First-principles data

1. α-cristobalite SiO₂(101) with 4.9 Q3 silanols (single Si-OH) per nm², reaction O-HfCl2(OH)* + H2O → O-HfCl(OH)2* + HCl (co-reactant's ligand exchange; following O-H* + HfCl4 → O-HfCl3* + HCl and then O-HfCl3* + H2O → O-HfCl2(OH)* + HCl; the grafted Hf is bonded to one O and one OH of the surface), 1.63 nm² cell: transition-state theory on RPBE//r2SCAN+rVV10 (remark: r2SCAN+rVV10 missed its lab check on barriers; the products lie above the transition state) log10(k/s⁻¹) from the adsorbed state at 300 °C 7.2, log10(k/s⁻¹) from the adsorbed state at 400 °C 8.3
2. otherwise clean Si(001)-2×1 at ε∥ = −3.0%, reaction SiH2* → SiH* + H* (decomposition of an adsorbed fragment; the group's H moves to a surface Si atom that is bonded to its site) bridging neighbouring atoms of two dimers in one row (Si and Si), 2.22 nm² cell: transition-state theory on r2SCAN+rVV10 (remark: this method missed its lab check on barriers; a spin crossing wasn't calculated; a state with two lone dangling bonds may have a lower, spin-polarized form) log10(k/s⁻¹) at 400 °C 5.7, log10(k/s⁻¹) at 600 °C 7.4, log10(k/s⁻¹) at 800 °C 8.4, log10(k/s⁻¹) at 1000 °C 9.2
3. Si(001)-(2×1):H, reaction GeCl2(g) + H* → GeHCl2* (insertion in a surface bond) at a surface Ge atom next to Si, 2.36 nm² cell: transition-state theory on rev-vdW-DF2//r2SCAN+rVV10 (remark: not checked against measurements) log10(k/s⁻¹) from the adsorbed state at 800 °C 6.8, log10(k/s⁻¹) from the adsorbed state at 1000 °C 7.7